Simulation summary

PET-OMat-S+D3(BJ) (machine-learned potential) predicts that CsBeP (P4/nmm) has a formation enthalpy of -0.37 eV atom⁻¹.

DFT-r2SCAN predicts that CaMgS2 (Cmcm) has an electron effective mass m* of 0.57 m_0.

DFT-PBEsol gives Li3YSc2S3Te3 (P31m) ((10-10)-plane biaxial strain: -0.8%) a lowest optical phonon frequency at Γ (imaginary shown as negative) of 57.37 cm^-1.

DD-r2SCANH predicts that Hf2ZrSSe5 (Cm) has a computed E_gap of 1.36 eV.

rSCAN gives InAl2As2Sb (Pm) (remark: doubtful: it includes the strain energy of another functional's geometry) a formation enthalpy of -0.41 eV atom⁻¹.

DFT-r2SCAN gives NaAlSbH (R3m) (remark: doubtful) a harmonic average of the effective mass of holes over crystal directions of 0.268 m_0.

DFT-r2SCAN gives In4AuSb2As3 (Imm2) a cell volume per atom of 30.0 A^3/atom.

HSEsol predicts that Y2Co4AlGa3 (Amm2) (at the lattice parameters of Y2Rh4AlGa3) has a DOS within ~0.2 eV of EF of 0.358 states/eV per atom.

PET-MAD-S 1.6 (machine-learned potential) gives K2ScBiTe4 (P2/m) a G_VRH of 18.08 GPa, an E_Hill of 44.99 GPa, a ν_VRH of 0.244, a polycrystalline longitudinal sound velocity of 3.268 km/s, a polycrystalline shear wave velocity of 1.901 km/s and a θD^el of 192.0 K.

N12 predicts that Hf2VSi2Ge (Cmmm) (at the lattice parameters of Ti2VSi2Ge) has a DOS within ~0.2 eV of EF of 0.523 states/eV per atom.

DFT-PBEsol gives BaCu2Ni (R3m) (on the lattice of BaIr2Ni) a basal-plane ρe-ph at 300 K of 8.425 μΩ cm, a phonon-limited electrical resistivity ρc at 300 K of 43.19 μΩ cm, an EPC constant λ of 0.207 and a mean free path le of conduction electrons at 300 K of 12.05 nm.

DFT-HSE06 predicts that infinite-layer CaCuO2 ((100)-plane biaxial strain: +2%) has a DOS within ~0.2 eV of EF of 0.140 states/eV per atom, an E_strained − E_unstrained of 5.509 meV/atom and an average in-plane stress (tensile positive) of 3.650 GPa.

rev-vdW-DF2 gives HfPt2S4Se2 (P-3m1) a bulk modulus K of 45 GPa.

rVV10 predicts that TiZrS3Se (Cm) (at the lattice parameters of HfZrS3Se) has a lowest optical phonon frequency at Γ (imaginary shown as negative) of -67.85 cm^-1.

r2SCAN+D3(BJ)-ATM gives Rh2Pt (Immm) a computed E_gap of 0.00 eV.

DFT-PBEsol predicts that CaAlInO4 (P21/m) has an electron effective mass m* of 0.35 m_0.

DFT (LDA) gives YRhC2 (Amm2) a DOS within ~0.2 eV of EF of 0.206 states/eV per atom.

PET-OMAD-S (machine-learned potential) gives In2AlGaAs2Sb2 (Pm) ((001)-plane biaxial strain: -1.5%) (remark: without LO-TO splitting) an ω_max(Γ) of 330 cm^-1.

DFT-PBEsol gives CsAcTe2 (P63/mmc) (remark: without LO-TO splitting) an ω_max(Γ) of 132 cm^-1.

MS2 gives VGaF6 (R-3) (+2.25% biaxial strain in the (0001) plane) a magnetic moment per atom of 0.25 μB/atom.

r2SCAN+rVV10 predicts that Co2PdPtNi8 (C2/m) (remark: doubtful: the cells may be in different spin or electronic states, so their differences needn't come from the stated change) has a CoPdNi4–CoPtNi4 mixing energy (Cmmm endmembers as reference) of -1.077 meV/atom.

DFT-HSE06 gives Ta2CdC (P63/mmc) a formation enthalpy of -0.46 eV atom⁻¹.

rev-vdW-DF2 gives YCu3Ge (P4mm) a DOS within ~0.2 eV of EF of 0.494 states/eV per atom.

DFT-r2SCAN predicts that HfIr3 (Pm-3m) (2 GPa) (remark: without LO-TO splitting) has an ω_max(Γ) of 178 cm^-1.